Computed values

Formula, Space group, Case, Theory, Remark, Surface energy [J/m²]
GaAl₂P₂Sb, I4̄m2, "(100) facet, thickness t = 10.0 Å", LDA, doubtful: it includes the strain energy of another functional's geometry, 0.8
La₄CoBi₂, I4/mmm, "(100) facet, thickness t = 12.4 Å", SOGGA, doubtful: it includes the strain energy of another functional's geometry, 0.8
MoAs₂, Cmc2₁, "(010) facet, thickness t = 11.7 Å", MS1, doubtful: it includes the strain energy of another functional's geometry, 1.1
In4NP2As, Cm, "(010) surface, 4.0 Å film", HSE06, doubtful: it includes the strain energy of another functional's geometry, 0.4
Nb₃Cr, Fm3̄m, "(110) facet, thickness t = 9.0 Å", LDA, doubtful: it includes the strain energy of another functional's geometry, 2.5
Cd₅STe₄, I4̄m2, "(100) facet, thickness t = 6.8 Å", PBEsol, -, 0.3
TiWN, I4₁md, "(110) facet, thickness t = 7.4 Å", PET-MAD-S 1.6 (machine-learned potential), -, 3.3
CsBeF₃, P2₁2₁2₁, "(001) facet, thickness t = 19.4 Å", r2SCAN, -, 0.1